Computed values

MgHfO₃(101̄4) in R3̄ by r²SCAN -> E_surf 1.20 J/m2
Cr₂Mn₃(102) in I4/mmm by r²SCAN+rVV10 -> E_surf 2.22 J/m2
FeMoO₄ in C2/m by r²SCAN+U -> highest magnetic moment on any atom 3.84 μ_B, saturation magnetization 0.00 T, energetic preference for ferromagnetism over the lowest-lying alternative ordering -94 meV per magnetic atom
KFeS2 in C2/c by r²SCAN -> mass per unit volume 2.64 g/cm^3, signed distance to the hull of all other phases (positive above) -57 meV atom⁻¹, crystal binding energy relative to isolated atoms 3.90 eV per atom; vs lab value: density = 2.66 g/cm³ (X-ray density, X-ray diffraction)
NiH₆C₄O₆ in P2₁/c by r²SCAN+U+rVV10 -> shear modulus 17 GPa, Young modulus 37 GPa
WNi₃Cu₂ in Cm by r²SCAN -> mass per unit volume 11.65 g/cm^3, signed distance to the hull of all other phases (positive above) 16 meV atom⁻¹, crystal binding energy relative to isolated atoms 4.98 eV per atom, total DOS at the Fermi energy 0.55 per eV per atom
TaVGe₂ in P2₁ by r²SCAN -> mass per unit volume 10.07 g/cm^3, signed distance to the hull of all other phases (positive above) 97 meV atom⁻¹, crystal binding energy relative to isolated atoms 5.35 eV per atom, total DOS at the Fermi energy 0.40 per eV per atom
CrMo₅Te₆ in Pm by r²SCAN+rVV10 -> highest magnetic moment on any atom 2.60 μ_B, saturation magnetization 0.00 T, energetic preference for ferromagnetism over the lowest-lying alternative ordering -106.7 meV per magnetic atom
TbInZrS₅ in P2₁/c by r²SCAN (remark: 4f moments left out) -> net magnetization 0.00 μB/atom
CuBi3 in Pmna by r²SCAN+rVV10 -> net magnetization 0.00 μB/atom
CuAl₂O₄ in I4₁/amd by DFT (HSE06) -> energy gap E_g of the HSE06 starting point for one-shot GW 3.05 eV
CaMn3Ge in I4/mmm by r²SCAN -> highest magnetic moment on any atom 3.94 μ_B, saturation magnetization 0.06 T, absolute spin polarisation at the Fermi level 7 %, energetic preference for ferromagnetism over the lowest-lying alternative ordering -268 meV per magnetic atom
Ti₃VN₄ in P6₃/mmc by r²SCAN -> V/N 9.3 Å3/atom
Mn₂Rh₃O₈H in R3̄m by r²SCAN -> mass per unit volume 6.49 g/cm^3, signed distance to the hull of all other phases (positive above) 37 meV atom⁻¹, crystal binding energy relative to isolated atoms 4.75 eV per atom
Fe₂MoO₆ in Cmc2₁ by r²SCAN+U -> highest magnetic moment on any atom 3.67 μ_B, saturation magnetization 0.00 T, energetic preference for ferromagnetism over the lowest-lying alternative ordering -178 meV per magnetic atom
Ag2PdO2 in Immm by r²SCAN -> calculated smallest valence-to-conduction band separation at the same k-point 1.13 eV
K2Ba2OTe2 in I4/mmm by a fit to the RPA's screening (on r²SCAN's bands) -> screening parameter 1.13 Å⁻¹
ScSn₂Bi₃ in Cm by r²SCAN+rVV10 -> mass per unit volume 8.34 g/cm^3, signed distance to the hull of all other phases (positive above) 75 meV atom⁻¹, crystal binding energy relative to isolated atoms 3.34 eV per atom, total DOS at the Fermi energy 0.26 per eV per atom
Mg₂SnMoSe₆ in P1 by r²SCAN+rVV10 -> V/N 24.0 Å3/atom
Mn₂FeCo in P4/nmm by r²SCAN -> ΔH_f -0.09 eV per atom
AuInSe₂ in P4₂/m by HSE -> calculated smallest valence-to-conduction band separation at the same k-point 3.46 eV, calculated band gap including spin-orbit coupling 3.07 eV
Li₂HfTeO₆(112̄3) in R3 by r²SCAN+rVV10 -> E_surf 1.74 J/m2
BaCa₂MnPHF₄(112̄0) in R3m by r²SCAN -> E_surf 0.63 J/m2
Ba3Sb2P4 in Cc by r²SCAN -> V/N 31.1 Å3/atom